Simulation summary

crystal, space group, case, theory, remark, result
rhombohedral HfSnPtSe6, R3, -, r²SCAN+rVV10, -, hole effective mass (harmonic mean over directions) 0.554 m0
monoclinic Zr2GeSiO8, P2/m, -, GGA-PBEsol, -, hole effective mass (harmonic mean over directions) 1.762 m0; largest normal-mode wavenumber at the simulation cell's Brillouin-zone center 841.4 cm^-1
monoclinic FrRbCu2Te2, Cm, -, GGA-PBEsol, -, hole effective mass (harmonic mean over directions) 0.401 m0; VRH shear modulus G 8.95 GPa; isotropic Young's modulus in the Voigt–Reuss–Hill (VRH) scheme 23.56 GPa; Hill-averaged Poisson ratio 0.316; longitudinal sound velocity v_l (polycrystalline) 2.406 km/s
tetragonal Ag2CdO4, I41/a, -, r²SCAN, doubtful, hole effective mass (harmonic mean over directions) 1.999 m0
cubic TiMnIrSn, F-43m, -, r²SCAN, -, hole effective mass (harmonic mean over directions) 0.360 m0
As2Se3, P-3m1, "sheet, 1 layer", GLLB-SC, -, hole effective mass (harmonic mean over directions) 0.517 m0
monoclinic CsAgS3, C2/c, -, DFT-LDA, doubtful, hole effective mass (harmonic mean over directions) 1.335 m0
TiP2O6F2, P-3m1, "sheet, 3 layers", rVV10, -, hole effective mass (harmonic mean over directions) 1.339 m0